DFT results

## L12 MnPd3 (Pm-3m), (111) surface, 6.7 Å film
r²SCAN results
remark: doubtful
mean density of states in a window of roughly ±0.2 eV centred on E_F: 0.869 states/eV per atom
spin polarization around the Fermi energy: -26.09 %

## B19′ TiPd(010) slab, thickness t = 13.6 Å
GGA-PBEsol results
mean density of states in a window of roughly ±0.2 eV centred on E_F: 1.302 states/eV per atom

## ScNbB3 (Cmcm), (001) surface, 9.3 Å film
r²SCAN+D3(BJ) results
mean density of states in a window of roughly ±0.2 eV centred on E_F: 0.345 states/eV per atom

## Mg-Sc-Ni compound MgScNi (Cmcm), (001) slab, thickness t = 9.4 Å
GGA-PBEsol results
mean density of states in a window of roughly ±0.2 eV centred on E_F: 0.861 states/eV per atom

## scandium hafnium phosphide (ScHfP2) (I41/amd)
r²SCAN-L results
mean density of states in a window of roughly ±0.2 eV centred on E_F: 0.341 states/eV per atom

## Co-Pt-Ni compound CoPt6Ni5 (Cmmm), (010) slab, thickness t = 11.4 Å
r²SCAN results
mean density of states in a window of roughly ±0.2 eV centred on E_F: 1.009 states/eV per atom
spin polarization around the Fermi energy: -64.88 %
maximum site-projected spin moment: 2.220 μ_B

## ZrAg4 (I4/m)
v2-sregTM results
mean density of states in a window of roughly ±0.2 eV centred on E_F: 0.428 states/eV per atom

## TiWN (I41md), (110) surface, 7.4 Å film
GGA-PBEsol results
mean density of states in a window of roughly ±0.2 eV centred on E_F: 0.751 states/eV per atom

## palladium(II) selenide (R3m)
GGA-PBEsol results
mean density of states in a window of roughly ±0.2 eV centred on E_F: 0.457 states/eV per atom

## Mg-Zr-Zn compound MgZrZn2 (Fm-3m), (110) slab, thickness t = 6.9 Å
AM05 results
mean density of states in a window of roughly ±0.2 eV centred on E_F: 0.628 states/eV per atom

## Pd-Sn compound Pd5Sn (Cmme), (110) slab, thickness t = 4.5 Å
WC results
mean density of states in a window of roughly ±0.2 eV centred on E_F: 1.011 states/eV per atom

## gold germanide (Au3Ge2) (P-1), (100) slab, thickness t = 9.8 Å
BEEF-vdW results
mean density of states in a window of roughly ±0.2 eV centred on E_F: 0.397 states/eV per atom

## manganese cobalt gallium carbide (Mn2Co4Ga2C), thin film exposing the (101) face, ~8 Å thick, indexed on the ordered crystal's axes
r²SCAN results
mean density of states in a window of roughly ±0.2 eV centred on E_F: 0.396 states/eV per atom
spin polarization around the Fermi energy: -4.82 %
maximum site-projected spin moment: 3.518 μ_B

## CoSe2 (P-3m1), sheet, 3 layers
rVV10 results
mean density of states in a window of roughly ±0.2 eV centred on E_F: 0.817 states/eV per atom

## Ti-Ir compound TiIr5 (Cmmm)
GGA-PBEsol results
mean density of states in a window of roughly ±0.2 eV centred on E_F: 0.809 states/eV per atom
polycrystalline shear modulus in the Voigt-Reuss-Hill approximation: 210.7 GPa
VRH-averaged elastic modulus E: 524.7 GPa
ν_H: 0.245
longitudinal wave velocity of the polycrystalline aggregate: 5.611 km/s
transverse wave speed c_T in a polycrystalline solid: 3.261 km/s

## Mg-Sc-Ag compound Mg4Sc3Ag (P4/mmm), (110) slab, thickness t = 12.3 Å
SOGGA results
mean density of states in a window of roughly ±0.2 eV centred on E_F: 1.035 states/eV per atom

## In-Sn compound In6Sn7 (R-3m), (0001) slab, thickness t = 10.1 Å
TASK results
mean density of states in a window of roughly ±0.2 eV centred on E_F: 0.459 states/eV per atom

## strontium cobalt platinum oxide (Sr2CoPtO6) (I4/m), (100) slab, thickness t = 7.9 Å
GGA-PBEsol results
mean density of states in a window of roughly ±0.2 eV centred on E_F: 0.591 states/eV per atom
spin polarization around the Fermi energy: -36.22 %
maximum site-projected spin moment: 1.944 μ_B

## tantalum molybdenum nitride (TaMoN) (P4/nmm)
optB88-vdW results
mean density of states in a window of roughly ±0.2 eV centred on E_F: 0.276 states/eV per atom

## MnCo8 (I4/mmm), (001) surface, 5.2 Å film
GGA-PBEsol results
mean density of states in a window of roughly ±0.2 eV centred on E_F: 1.325 states/eV per atom
spin polarization around the Fermi energy: -65.82 %
maximum site-projected spin moment: 3.611 μ_B

## La-Pd-Ag-In compound LaPdAg2In4 (R-3m), (10-10) slab, thickness t = 5.4 Å
HSE results
mean density of states in a window of roughly ±0.2 eV centred on E_F: 0.421 states/eV per atom

## Sr-Rh compound Sr2Rh, thin film exposing the (111) face, ca. 8 Å thick, outermost strontium exchanged for calcium
r²SCAN results
mean density of states in a window of roughly ±0.2 eV centred on E_F: 1.035 states/eV per atom

## zirconium germanide (Zr2Ge) (I4/mmm), (100) slab, thickness t = 3.9 Å
r²SCAN+rVV10 results
mean density of states in a window of roughly ±0.2 eV centred on E_F: 1.281 states/eV per atom

## Ti-Cu compound TiCu2 (P6/mmm), (10-10) slab, thickness t = 14.5 Å
HSE results
mean density of states in a window of roughly ±0.2 eV centred on E_F: 0.595 states/eV per atom